AgCu₂GaS₄ (space group Pmn2₁, no. 31) was studied in PBEsol+DMFT, where its largest long-lived d-shell local moment in the paramagnetic state equals 0.029 μ_B, its largest equal-time local magnetic moment of any d shell equals 0.463 μ_B and its effective mass enhancement equals 1.016. RbMnP (space group P4/nmm, no. 129) was studied in PBEsol+DMFT (remark: doubtful: this method may have relaxed the cell to another structure than the given one), where its largest long-lived d-shell local moment in the paramagnetic state equals 3.590 μ_B and its largest equal-time local magnetic moment of any d shell equals 3.801 μ_B. CoMn₂Ni₆ (space group C2/m, no. 12) was studied in PBEsol+DMFT, where its largest long-lived d-shell local moment in the paramagnetic state equals 3.117 μ_B and its largest equal-time local magnetic moment of any d shell equals 3.387 μ_B. Fe₆AlGe₂ (space group P6̄2m, no. 189) was studied in PBEsol+DMFT, where its largest long-lived d-shell local moment in the paramagnetic state equals 1.369 μ_B, its largest equal-time local magnetic moment of any d shell equals 2.137 μ_B and its effective mass enhancement equals 2.832. Within PBEsol+DMFT, Ba2PrRuO6 (space group P4/mmm) is found to have a largest long-lived d-shell local moment in the paramagnetic state of 2.238 μ_B and a largest equal-time local magnetic moment of any d shell of 2.575 μ_B. Cu₆GeO₈ (space group Fm3̄m, no. 225) (at 6 GPa) was studied in PBEsol+DMFT, where its largest long-lived d-shell local moment in the paramagnetic state equals 0.785 μ_B and its largest equal-time local magnetic moment of any d shell equals 0.918 μ_B. Fe₃B (space group I4̄2m, no. 121) (-3.6% biaxial strain in the (100) plane, other dimensions held) was studied in PBEsol+DMFT, where its largest long-lived d-shell local moment in the paramagnetic state equals 0.762 μ_B, its largest equal-time local magnetic moment of any d shell equals 1.893 μ_B and its effective mass enhancement equals 1.866. Within PBEsol+DMFT, Ba2LaCoO6 (space group Fm-3m) (+2% biaxial strain in the (001) plane, other dimensions held) is found to have a largest long-lived d-shell local moment in the paramagnetic state of 1.977 μ_B and a largest equal-time local magnetic moment of any d shell of 2.333 μ_B. CrCo₂Ge (space group P4/mmm, no. 123) was studied in PBEsol+DMFT, where its largest long-lived d-shell local moment in the paramagnetic state equals 2.938 μ_B and its largest equal-time local magnetic moment of any d shell equals 3.313 μ_B. Hf2Ir2Co2InGa (space group P-4m2) was studied in PBEsol+DMFT, where its largest long-lived d-shell local moment in the paramagnetic state equals 0.604 μ_B, its largest equal-time local magnetic moment of any d shell equals 1.490 μ_B and its effective mass enhancement equals 1.866. MnH₂ (space group I4/mmm, no. 139) was studied in PBEsol+DMFT (remark: not the ground state), where its largest long-lived d-shell local moment in the paramagnetic state equals 1.985 μ_B and its largest equal-time local magnetic moment of any d shell equals 2.624 μ_B. Co₃Al₂ (space group R3̄m, no. 166) (+1.6% uniaxial strain along [0001], other dimensions held) was studied in PBEsol+DMFT, where its largest long-lived d-shell local moment in the paramagnetic state equals 0.561 μ_B, its largest equal-time local magnetic moment of any d shell equals 1.482 μ_B and its effective mass enhancement equals 1.959.